Calculated properties

Crystal; Space group; System; Method; Remark; Result
Sn5Se4; P21/c; neutral Sn vacancy (next to 3 Se and 3 Sn), 36-atom cell; optB88-vdW; -; calculated E_gap (HOMO-LUMO) 0.000 eV
Cd8S4SeTe3; P1; neutral Se-on-S antisite (site 3 of 4), 32-atom cell; optB88-vdW; -; calculated E_gap (HOMO-LUMO) 0.093 eV
indium nitride; -; -; r2SCAN+rVV10; -; calculated E_gap (HOMO-LUMO) 0.056 eV
alpha-TeO2; P41212; V substituting for Te, 1 in 8; HSE; -; "calculated E_gap (HOMO-LUMO) 2.889 eV; total spin magnetic moment of the cell 1 μB; maximum spin magnetic moment on a single atom 0.933 μB"
trigonal silver aluminum sulfide; P3m1, trigonal; Te at the Al position, 11.1% Te doping; HSE; -; calculated E_gap (HOMO-LUMO) 0.000 eV
cubic ZrRh3B; Pm-3m, cubic; Ti at the Zr position, 12.5% Ti doping; HSE; -; calculated E_gap (HOMO-LUMO) 0.052 eV
tetragonal BaSrMg2Bi4; I4mm, tetragonal; -; r2SCAN+rVV10; -; calculated E_gap (HOMO-LUMO) 0.000 eV
stannite copper cadmium tin sulfide; -; -; PBE0; -; calculated E_gap (HOMO-LUMO) 1.703 eV
rhombohedral In8P3As5; R3m, rhombohedral; neutral In monovacancy (site 3 of 8), 48-site supercell; r²SCAN; doubtful: the moment doesn't fit the electron count, so bands are partly filled on this k-mesh; calculated E_gap (HOMO-LUMO) 0.000 eV
orthorhombic zinc tantalate; Imm2, orthorhombic; N at the O position (site 2 of 3), substituted fraction x = 1/24; DSH; -; "calculated E_gap (HOMO-LUMO) 2.679 eV; total spin magnetic moment of the cell 1 μB; maximum spin magnetic moment on a single atom 0.697 μB"
orthorhombic copper metasilicate; Pmma, orthorhombic; Se at the Cu position, substituted fraction x = 1/8; HSE; not the ground state; "calculated E_gap (HOMO-LUMO) 2.486 eV; total spin magnetic moment of the cell 7 μB; maximum spin magnetic moment on a single atom 0.789 μB"
Sn7Si5; Pm; neutral Si vacancy (site 4 of 5), 24-atom cell; HSE; -; calculated E_gap (HOMO-LUMO) 0.000 eV